First-principles data

the gas-phase reaction Zr(NEtMe)4 + HF → ZrF(NEtMe)3 + HNEtMe was studied in transition-state theory on PBE0-D3(BJ) (remark: not checked against measurements; the reactants first form a complex; the barrier from the reactants' complex may be much higher; at the collision or kT/h limit), where its base-10 logarithm of the per-molecule reaction rate in s⁻¹ at 200 °C and p(co-reactant) = 100 Pa equals 6.9. Within HSE06 on r2SCAN geometries, a Zn atom (bonded to 4 O; 3.88 Å from the defect) at an O vacancy (charge +2; the missing O was bonded to 1 In, 2 Ga and 1 Zn; nearest metals Ga at 2.1 Å, Ga at 2.2 Å, In at 2.7 Å, Ga at 3.0 Å and Zn at 3.1 Å) in a-In–Ga–Zn–O with cation ratio In:Ga:Zn = 2:1:1 (remark: such values missed their lab check; a learned potential made the glass; includes a lasting rearrangement of the glass) is found to have a C_Q(⁶⁷Zn) of 20.4 MHz. Within r2SCAN-D4/SMD//B3LYP-D4, the aqueous reaction H3PO4 + H8O13Si8 (SMILES O[Si]12O[SiH]3O[SiH]4O[SiH]5O[SiH](O3)O[SiH](O[SiH](O5)O[SiH](O4)O1)O2) → H11O17PSi8 (SMILES O=P(O)(O)O[Si]1(O)O[SiH]2O[SiH]3O[SiH](O)O[SiH]4O[SiH](O3)O[SiH](O2)O[SiH](O4)O1) (undissociated molecules at 1 mol/L in pure water, no explicit solvent) (remark: checked against only a few measurements) is found to have a G(products) − G(reactants) at 25 °C of 21.9 kJ/mol. the gas-phase reaction Rh(CH2CHCHCH2)Cp → Rh(CH2CHCHCH)Cp + H was studied in rev-vdW-DF2//PBE0-D3(BJ) (remark: not checked against measurements), where its enthalpy change for the reaction at 298 K equals 395.0 kJ/mol.